[DFT-LDA] wz-AlN:Be,Sn with 25% Be and 25% Sn as percentages of all cation sites, zero pressure, one Al24Be12Sn12N48 SQS (remark: the same calculation in HSE06 missed its lab check): calculated band gap (counting any defect levels) = 1.68 eV